Calculated properties

trigonal Al1 As2 In2 P1 (#164), neutral indium antisite on the aluminum site (In_Al), 24-atom supercell | DFT-PBEsol | density of states within about 0.4 eV of the Fermi level 0.440 states/eV per atom
LaRhSn3 (I4mm) | PET-MAD-S 1.6 (machine-learned potential) | volume 24.9 Å³ per atom
tetragonal In1 Ir1 O4 (#109), neutral iridium vacancy (V_Ir), relative to the pure elements, supercell of 24 atoms | DFT-PBEsol | formation energy 5.77 eV
GaAl3P3As (P3m1) | HISS | calculated smallest direct gap 2.757 eV
tetragonal Ag3 Ru1 Sc4 (#123), (110) surface, 11.5-Å-thick slab | DFT-HSE06 | density of states within about 0.2 eV of the Fermi level 0.579 states/eV per atom
Hf2SiAsTe2, neutral Si vacancy in a sheet, 54-atom cell | DFT-HSE06 (remark: doubtful) | work function 4.51 eV
L12 VPd3, (111) surface, 8.9-Å-thick slab | DFT-HSE06 | work function 4.56 eV
Ca2Y2Au3 (R-3m), (10-11) surface, 8.5 Å film | SCAN+rVV10 | density of states within about 0.2 eV of the Fermi level 0.661 states/eV per atom
cubic U1 V2 (#227), neutral uranium vacancy (Vac_U), 24-atom supercell | DFT-r2SCAN (remark: doubtful: the average over energy may be far from the value at the Fermi level itself, and can even change the other way) | density of states within about 0.4 eV of the Fermi level 1.777 states/eV per atom
orthorhombic B2 Co5 P1 (#69), iron substitutional on cobalt (Fe_Co) (4-fold site), substitution level 1/20 | DFT-PBEsol (remark: doubtful: it relaxed to a cell whose proportions differ from the given one's by over 8%) | density of states within about 0.4 eV of the Fermi level 0.964 states/eV per atom | spin polarisation near the Fermi level -23.27 % | net spin moment of the cell 8.172 μB | largest spin moment on one atom 1.125 μB
orthorhombic Co2 In1 Ni2 Sb2 Sn1 (#25) | DFT-HSE06 | formation energy -0.02 eV per atom
Nb4CuGaC2 (P-6m2), (11-20) surface, 4.7 Å film | DFT-PBEsol | surface energy 2.69 J/m²